Simulation summary

A Si atom (bonded to 1 O at 1.62 Å and 3 Si at 2.30 to 2.31 Å; bonded to the added O; 7.4 Å into the Si from the interface) at interstitial O (charge 0; 8.1 Å into the Si from the interface) in a stack of Si(001)–SiO₂ interface subjected to a biaxial compression of 1.5% was studied in HSE06 ΔSCF (remark: atoms' shifts narrowly missed their lab check; one small model of the interface; the frozen core made Si's shifts 12% too large in test molecules), where its Si 2p CLS vs. the average BE inside defect-free Si equals 0.48 eV.